Computed values

NH-terminated TiN(111) (1 ML of NH on the sites of the next N layer), O atom (in HO2; bonded to H and O, and to Ti of the surface; donating an H bond to N) of reacted O3 (split into HO2 (with H from the slab, on Ti) and O (on Ti)), θ = 1.08 nm⁻² by r2SCAN on r2SCAN+rVV10 geometries (remark: an idealized termination; other products may be lower) → Bader atomic charge q(O) in the electronic ground state -0.71 e, Bader charge of O with the core hole (hole charge included) -0.52 e, screening electrons gained by the adsorbate with the core hole (Bader count, which overstates charge transfer) 0.64
β-Si3N4(0001) with 6.0 OH and 6.0 NH per nm², etch step (*N)2(*NH)Si(OH) + H2O(g) + H2O(g) → (*N)(*NH)Si(OH)2 + *NH + H2O(g) (H2O breaking the Si-N back bond (to *N), with a second H2O as the proton's relay), 1.50 nm² cell by r2SCAN+rVV10 (remark: not checked against measurements; the surface is metastable, as it has a lower form) → coadsorption energy E_coads of both reactant molecules (negative = bound) -1.26 eV, reaction energy from separated reactants to separated products 0.49 eV, reaction energy from separated reactants to separated products at the most favorable site found -0.04 eV, energy of reaction from infinitely separated reactants to surface-bound products prior to desorption 0.02 eV
amorphous TiSi2O6, reaction Si-O + NH3 → Si-NH2 + H-O of one molecule with one Si-O bond, at one 1.61 Å bond picked as typical, with the attacked Si bonded to 4 O, and the leaving O to 2 Si at an angle of 134° to the bond by rev-vdW-DF2 on r2SCAN+rVV10 geometries (remark: the same calculation in r2SCAN+rVV10 missed its lab check on reaction energies; a learned potential made the glass; other bonds change too; the search is unsure in glasses with a metal; the attacked bond doesn't fully break; counted from a lower form of the glass) → energy of reaction from the separated gas molecule and glass, negative when energetically favored 0.86 eV
titanium carbide in Fm-3m, No. 225, Hf replacing Ti, chemical potentials bounded by the elemental phases or spontaneous vacancy formation, competing compounds not considered by RPBE on r2SCAN geometries (remark: not checked against measurements) → dissolution energy of Hf from bulk Hf (Ti-rich) -1.00 eV, dissolution energy of Hf from bulk Hf (C-rich) -1.50 eV
α-cristobalite SiO2(101) with 4.9 single silanols per nm², band of the Hf-N stretch of N bonded to two C and Hf (mixed with the rock of CH3 bonded to N; symmetric N-C stretch of CH3 bonded to N; 2 modes per cell) at the reacting site after the step Zr-O-H* + Hf(NMe2)4 → Zr-O-Hf(NMe2)3* + HNMe2 (earlier: ZrCl4 binds at O-H and loses Cl as HCl, then H2O replaces the grafted group's Cl with OH, releasing HCl (three times)), 1.6 nm² cell by rev-vdW-DF2 (remark: the product may have lower forms) → avg. bond length (stretching bonds) 2.041 Å
gas-phase reaction MoCl5(NH3) → MoCl5 + NH3 by ωB97M-V//PBE0-D3(BJ) (remark: this method missed its lab check) → reaction Gibbs free energy at 500 K and 1 bar 32 kJ mol⁻¹, reaction Gibbs free energy at 700 K and 1 bar 3 kJ mol⁻¹
wurtzite AlN alloyed with Zn and Ge at 4.17% and 4.17% of the cation sites, respectively, zero stress, single Al44Zn2Ge2N48 SQS, homogeneous polarization switching via the nonpolar h-BN-like phase by HSE06 on r2SCAN+rVV10 geometries → calculated band gap (at the transition state) 4.1 eV
electrode reaction [Cu(C7H6N2)(H2O)5]²⁺ + e⁻ = [Cu(C7H6N2)(H2O)2]⁺ + 3 H2O in aqueous solution, ligand, in any protonation state: benzimidazole by r2SCAN-D4/SMD//B3LYP-D4 with 12 explicit outer waters (remark: the method's mean absolute error on like measurements is 0.30 V) → standard reduction potential E° versus the standard hydrogen electrode 0.11 V
4H-silicon carbide in P63mc, No. 186, Be replacing Si, 4H polytype, charge -2, C3v symmetry, local vibrational mode: the 2nd highest of 3, mostly of atoms other than the defect's Be, in a phonon gap by DFT (r2SCAN) (remark: its lab check passed, but had no case like this) → mode frequency (harmonic) 657 cm⁻¹, harmonic wavenumber for ¹²C → ¹³C isotopic substitution at a site 1.91 Å from the Be atom of the defect 647 cm⁻¹
Al(CH3)3 adsorbate on Rh(111) precovered with acetylacetonate (acac) at an areal density of 1.9 nm⁻², 1.57 nm² cell, acac: acetylacetonate by rev-vdW-DF2 (remark: this method missed its lab check on clean surfaces; an adsorbed state may be short-lived) → adsorbate binding energy (negative = attractive) -1.95 eV
disilicon dinitride oxide in Cmc21, No. 36, Ni replacing Si, charge 0, spin 2, about C1 symmetry, nucleus: N with 2 Si at 1.69 Å and 1 Ni at 1.85 Å, 1.85 Å from the atom with the most spin by r2SCAN on HSE06 geometries → CQ(¹⁴N) -0.90 MHz, atomic spin population (Voronoi partitioning) 0.329 electrons
adsorbed Ru monomer on the p(2×2) buckled-dimer phase of clean Si(100), surface reaction allowed by r2SCAN+rVV10 (remark: this method missed its lab check; an atom lies within the surface; it reacts with the surface, and a lower structure may well be missing) → adatom binding energy Eb, free-atom reference (positive = bound) 7.48 eV
monoclinic hafnium oxide in P21/c, No. 14, vanadium replacing Hf, charge -1, spin 1, about C1 symmetry, nucleus: O with 3 Hf at 2.12 to 2.18 Å and 1 V at 2.30 Å, 2.3 Å from the atom with the most spin by hybrid DFT (HSE06) → site-projected net spin of p character (PAW sphere) -0.008 electrons
gaseous IrH(CO)4, name: tetracarbonylhydridoiridium by binary-encounter-Bethe (BEB) theory on G0W0 levels//ωB97X-D3(BJ) (remark: not checked against measurements) → total electron impact ionisation cross-section at 10 eV 0.246 Å², total electron impact ionisation cross-section at 12 eV 0.931 Å², total electron impact ionisation cross-section at 15 eV 2.32 Å², total electron impact ionisation cross-section at 20 eV 5.46 Å², total electron impact ionisation cross-section at 30 eV 11.2 Å², total electron impact ionisation cross-section at 50 eV 16.3 Å²
freestanding (100)-oriented film of rocksalt GaN (Fm-3m, 8 cation layers thick), 2×2 in-plane cell, uptake of 2 HF per face per 36 Å² by LDA on r2SCAN+rVV10 geometries (remark: not checked against measurements) → energy difference between the parent bulk and wurtzite (P63mc), parent minus wurtzite 872.5 meV per cation
bilayer of GaSe-type Ga2SSe (Se-Ga-Ga-S from the bottom) on PtSe2 in AbC AccA stacking, atomic planes listed from the bottom, A/B/C for anions, layers strained to share one in-plane unit cell by optB86b-vdW (remark: not checked against measurements; sensitive to the choice of valence shells) → vertical distance between the nearest atomic planes of adjacent layers 3.077 Å
(0001) face of wurtzite-structure ZnO after hydroxylation, carrying 5.6 OH bridges per nm², Cl atom (in Cl2Ga; bonded to Ga, and to Zn of the surface) of the adsorbed product of the step O-H* + GaCl3 → O-GaCl2* + HCl, θ = 0.92 nm⁻² by PBEsol ΔSCF on r2SCAN+rVV10 geometries (remark: its lab check passed, but had no case like this; the slab has an unscreened polarization field; the slab's own field lowers the top's lines by roughly 0.2 eV against the substrate's; the product may have lower forms) → binding energy Eb of the chlorine 2p3/2 level with respect to the vacuum level of the surface without adsorbates (calibrated to one measured line) 202.48 eV
reaction Ni(PF3)4* → Ni(PF3)3* + PF3* on Ni/Si-terminated NiSi(111) precovered with 2.6 N(CH3)2 per nm², A = 1.54 nm² by r2SCAN+rVV10//rev-vdW-DF2 (remark: the same calculation in rev-vdW-DF2 missed its lab check on clean surfaces' barriers; the clean surface was searched harder than the layer; no saddle was found on the path) → ΔE_max of the proposed path (covered − clean surface, gas-phase reference) 0.45 eV
magnesium oxide, complex of Na replacing Mg and Ti replacing Mg, ground-state configuration in each charge state by hybrid DFT (HSE06) (remark: not checked against measurements) → E_f(strained) − E_f(unstrained) for q = +1 at EF = E_VBM, hydrostatic ΔV/V0 = -1.5% 86 meV, E_f(strained) − E_f(unstrained) for q = +1 at EF = E_VBM, hydrostatic ΔV/V0 = +1.5% -84 meV, strain-induced change in formation energy of the defect in charge state +1 with the Fermi level at the valence band maximum, most favourable orientation, (001) biaxial strain of -2% 187 meV, strain-induced change in formation energy of the defect in charge state +1 with the Fermi level at the valence band maximum, most favourable orientation, (001) biaxial strain of +2% -137 meV, strain-induced shift in formation energy for the lowest-energy defect orientation, uniaxial stress along [110], -1% strain, q = +1, EF = E_VBM 53 meV, strain-induced shift in formation energy for the lowest-energy defect orientation, uniaxial stress along [110], +1% strain, q = +1, EF = E_VBM 0 meV
a-InZnO (In:Zn = 1:2), Zn atom (bonded to 4 O; 3.44 Å from the defect) at interstitial H (charge -1; as a hydroxyl; nearest metals Zn at 2.3 Å, Zn at 2.4 Å, In at 2.8 Å, Zn at 3.0 Å and In at 3.0 Å) by HSE06 on r2SCAN geometries (remark: such values missed their lab check; a learned potential made the glass; it may ionize in a larger cell; metals trap two of the electrons, and in HSE06 such forms are almost never as stable as charge +1) → C_Q (e²qQ/h) of ⁶⁷Zn 23.7 MHz
a-GaZnO (Ga:Zn = 1:5), O atom (bonded to 4 Zn at 1.97 to 1.98 Å), quenched sample no. 7, free of defects by r2SCAN with semicore states (remark: such values missed their lab check; a learned potential made the glass) → ¹⁷O QCC (C_Q) -1.77 MHz
polar orthorhombic (Pca21) ZrO2, clamped to the polar phase's (101) plane at -1% biaxial strain, in its own lowest orientation by r2SCAN+rVV10 → effective coordination number of Zr 6.8, average bond length lav of Zr 2.140 Å, effective coordination number of O 3.4, average bond length lav of O 2.138 Å
zinc blende ZnO co-doped with 16.7% Li and 16.7% Al on the cation sites, zero stress, one Zn32Li8Al8O48 special quasirandom structure (SQS) by DFT (r2SCAN) (remark: not checked against measurements) → ΔE vs. wurtzite (B4) -4.2 meV per formula unit
amorphous phase of In-Ga-Zn-O with 10:1:1 cation stoichiometry, O atom (bonded to 3 In; 3.07 Å from the defect) at an O vacancy holding one H (charge -1; as H on metal; the missing O was bonded to 3 In; nearest metals In at 1.8 Å, In at 2.2 Å, In at 2.2 Å, In at 2.9 Å and In at 3.6 Å) by HSE06 on r2SCAN geometries (remark: such values missed their lab check; a learned potential made the glass; it may ionize in a larger cell; metals trap two of the electrons, and in HSE06 such forms are almost never as stable as charge +1) → ¹⁷O QCC (C_Q) 4.09 MHz
reaction Ru(Me-amd)2(CO)2* → Ru(Me-amd)2(CO)* + CO* on Ru(0001) precovered with 7.5 O per nm², 1.59 nm² cell, Me-amd: N,N'-dimethylacetamidinate by rev-vdW-DF2 (remark: this method missed its lab check on clean surfaces' barriers; the barrier may be far too high, as the path may not begin at the reactant's lowest pose; the clean surface was searched harder than the layer) → transition-state destabilisation relative to the clean surface, both energies referenced to the gas (positive = less stable) 1.74 eV
aqueous conversion of [Ru(C2O4)(OH)(H2O)3]⁻ (octahedral, singlet, ligand bound by 2 carboxyl O) to [Ru(C2O4)(OH)(H2O)4]⁻ (octahedral, singlet, ligand bound by 1 carboxyl O), balanced by liquid water; ligand, in any protonation state: oxalate by LC-ωPBE-D3(BJ)/SMD//B3LYP-D4 with no outer waters (remark: not checked against measurements) → ΔG⦵ at 25 °C 33.0 kJ mol⁻¹
cubic Sc2O3 in Ia-3, vacancy of O next to interstitial H, charge +1, C1 symmetry, local vibrational mode: the 2nd highest of 3 by PBEsol at r2SCAN's lattice (remark: the H fills the vacancy) → mode frequency (harmonic) 911 cm⁻¹
indium phosphide, complex of B replacing In and a H interstitial, charge -1, C3v symmetry, local vibrational mode: the 6th highest of 7 found about its light atoms, in a phonon gap by DFT (r2SCAN) (remark: its lab check passed, but had no case like this; the defect has a further local mode, which wasn't calculated) → ¹¹B→¹⁰B isotope shift of the harmonic frequency for the defect's B atom 1.4 cm⁻¹
the reaction SiIN(CH3)2* → N(CH3)2* + SiI* on Si/Ti-terminated Ti5Si3(0001) by r2SCAN+rVV10//rev-vdW-DF2 (remark: not checked against measurements; run without spin, with rev-vdW-DF2's change with spin added; the program warned about an electronic state) → surface reaction energy ΔE, each adsorbate in its own cell 0.11 eV
bare a-InGaZnO4 surface, C atom (in C2H6N; bonded to 3 H and N; C-N 1.45 Å; one of 2 alike) of the adsorbed product of the step Hf(NMe2)3* → Hf(NMe2)2* + NMe2* (earlier: Hf(NMe2)4 dissociates at its bond to NMe2), θ = 0.86 nm⁻² by r2SCAN+rVV10 (remark: one small patch, and a learned potential made the glass; the product may have lower forms) → smallest bond length d(C–H) 1.09 Å, distance from C to its farthest bonded H neighbor 1.10 Å, z − z(top heavy atom of the adsorbate-free surface) 1.6 Å
W2N (fcc metal with ordered N in half of its octahedral holes)(001) / hcp Ru(0001) junction, sequence from the lowest layer up, 5:15 near-coincidence of surface cells, strains within 1.8%, 4° rotation between one crystal's close-packed rows and the next's by DFT-PBEsol (remark: the same calculation in r2SCAN missed its lab check; an idealized interface) → work of adhesion between W2N (bottom) and Ru (top) 4.29 J m-2
a-Al2O3 (7.2 OH/nm²), N atom (in C11H24N3Zr; bonded to 2 C and Zr; accepting an H bond from O; one of 2 alike) of reacted ZrCp(NMe2)3 (turned into C11H24N3Zr (with H from the slab, on O)), θ = 0.45 nm⁻² by PBEsol ΔSCF on r2SCAN+rVV10 geometries (remark: not checked against measurements; one small patch, and a learned potential made the glass; the surface is metastable, as it has a lower form; other products may be lower) → ΔEB(N 1s) referenced to the mean of 3 N atoms bonded to 2 C and Zr in gas-phase CpZr(NMe2)3 0.11 eV